Computed values

Sr$_{3}$Bi$_{2}$S$_{4}$Te$_{2}$ [R$\bar{3}$m] by rVV10 → hole mass (harmonic mean over directions) 0.732 m_e, shear modulus (Hill average) 23.75 GPa, Young's modulus (Hill average) 59.56 GPa, elastic constant C11 81.77 GPa, elastic constant C12 23.41 GPa
CaInICl$_{2}$ [Cmc2$_{1}$] by r2SCAN → hole mass (harmonic mean over directions) 2.787 m_e, highest zone-centre vibration of the computed cell 228.5 cm⁻¹, energy of mixing from CaInCl3 and CaInI3 in the Cmcm structure 4.876 meV/atom
LiTaOsSi [F$\bar{4}$3m] by WC → hole mass (harmonic mean over directions) 0.500 m_e
BeZn$_{3}$S$_{4}$ [P$\bar{4}$m2] by TASK → hole mass (harmonic mean over directions) 0.484 m_e
Li$_{2}$InAlSe$_{4}$ [I$\bar{4}$] by rSCAN → hole mass (harmonic mean over directions) 0.656 m_e
K2Ca2IBr5 [Amm2] by PBEsol (remark: doubtful) → hole mass (harmonic mean over directions) 1.281 m_e
YLuTi$_{2}$N$_{2}$O$_{4}$ [C2] by TM → hole mass (harmonic mean over directions) 0.939 m_e
Mg$_{2}$Cd$_{2}$Hg$_{2}$Te$_{5}$S [C2] by r2SCAN → hole mass (harmonic mean over directions) 0.237 m_e, shear modulus (Hill average) 14.40 GPa, Young's modulus (Hill average) 38.74 GPa, highest zone-centre vibration of the computed cell 308.0 cm⁻¹, energy of mixing from MgCdHgS3 and MgCdHgTe3 in the Imm2 structure -3.961 meV/atom, Poisson's ratio (Hill average) 0.345